When thortveitite-type Mg2As2O7 (C2/m) (-1% uniaxial strain along [010]) is calculated with DFT (PBEsol), the onset of strong absorption (10 per μm) is 4.497 eV, the reflectance at 589 nm is 9.780 %, the refractive index at 589 nm is 1.910, the extinction coefficient at 589 nm is 0.000, the refractive index at 193 nm is 1.929 and the extinction coefficient at 193 nm is 0.439.
When chalcopyrite CuGaSe$_{2}$ (biaxially strained by +1.6% in the (110) plane) is calculated with DFT (PBEsol), the onset of strong absorption (10 per μm) is 1.402 eV, the reflectance at 589 nm is 33.02 %, the refractive index at 589 nm is 3.073, the extinction coefficient at 589 nm is 1.327, the refractive index at 193 nm is 2.027 and the extinction coefficient at 193 nm is 2.123. As measured, unstrained CuGaSe2 (I-42d) has a refractive index of 2.97 (single crystal, at 810 nm).
When ordered AlP$_{0.4}$As$_{0.6}$ (I$\bar{4}$m2) is calculated with hybrid DFT (HSE06), the onset of strong absorption (10 per μm) is 3.886 eV, the reflectance at 589 nm is 23.83 %, the refractive index at 589 nm is 2.907, the extinction coefficient at 589 nm is 0.000, the refractive index at 193 nm is 2.084 and the extinction coefficient at 193 nm is 2.914.
When SiC (P3m1) (+2% uniaxial strain along [1-100]) is calculated with DFT (r2SCAN), the onset of strong absorption (10 per μm) is 5.078 eV, the reflectance at 589 nm is 20.49 %, the refractive index at 589 nm is 2.654, the extinction coefficient at 589 nm is 0.000, the refractive index at 193 nm is 3.987 and the extinction coefficient at 193 nm is 1.243. In experiments on unstrained SiC (trigonal), the refractive index is 2.654 (293 K).
When Li2CuSbS4 (Pc) (-2% biaxial strain in the (001) plane) is calculated with DFT (r2SCAN), the onset of strong absorption (10 per μm) is 1.757 eV, the reflectance at 589 nm is 23.71 %, the refractive index at 589 nm is 2.408, the extinction coefficient at 589 nm is 1.005, the refractive index at 193 nm is 2.525 and the extinction coefficient at 193 nm is 1.721.
When LaAlSiO$_{5}$ (C2/c) is calculated with hybrid DFT (HSE06), the onset of strong absorption (10 per μm) is 7.490 eV, the reflectance at 589 nm is 7.811 %, the refractive index at 589 nm is 1.776, the extinction coefficient at 589 nm is 0.000, the refractive index at 193 nm is 1.996 and the extinction coefficient at 193 nm is 0.000.
We ran DFT (r2SCAN) on KTlC$_{2}$O$_{6}$ (R$\bar{3}$) and found that its onset of strong absorption (10 per μm) is 3.489 eV, its reflectance at 589 nm is 9.612 %, its refractive index at 589 nm is 1.899, its extinction coefficient at 589 nm is 0.000, its refractive index at 193 nm is 1.557 and its extinction coefficient at 193 nm is 0.123.
When CaNbVO6 (P-1) (P-1 order with 33% unlike pairs) is calculated with Hartree-Fock, the onset of strong absorption (10 per μm) is 13.25 eV, the reflectance at 589 nm is 5.967 %, the refractive index at 589 nm is 1.647, the extinction coefficient at 589 nm is 0.000, the refractive index at 193 nm is 1.713 and the extinction coefficient at 193 nm is 0.000.
We ran DFT (r2SCAN) on NaCdF3 (R3c) (+1% uniaxial strain along [11-20]) and found that its onset of strong absorption (10 per μm) is 5.602 eV, its reflectance at 589 nm is 3.434 %, its refractive index at 589 nm is 1.455, its extinction coefficient at 589 nm is 0.000, its refractive index at 193 nm is 1.615 and its extinction coefficient at 193 nm is 0.262.
When SrCuSeF (P4/nmm) is calculated with RS-DDH, the onset of strong absorption (10 per μm) is 3.591 eV, the reflectance at 589 nm is 16.87 %, the refractive index at 589 nm is 2.394, the extinction coefficient at 589 nm is 0.000, the refractive index at 193 nm is 2.180 and the extinction coefficient at 193 nm is 1.225.
We ran M06-SX on Pb$_{2}$YNbO$_{6}$ (C2/m) and found that its onset of strong absorption (10 per μm) is 4.410 eV, its reflectance at 589 nm is 17.41 %, its refractive index at 589 nm is 2.432, its extinction coefficient at 589 nm is 0.000, its refractive index at 193 nm is 2.393 and its extinction coefficient at 193 nm is 1.475.
When LaBi$_{2}$O$_{4}$Cl (P4/mmm) (biaxially strained by -0.5% in the (001) plane) is calculated with HISS, the onset of strong absorption (10 per μm) is 4.638 eV, the reflectance at 589 nm is 14.38 %, the refractive index at 589 nm is 2.221, the extinction coefficient at 589 nm is 0.000, the refractive index at 193 nm is 3.007 and the extinction coefficient at 193 nm is 1.026.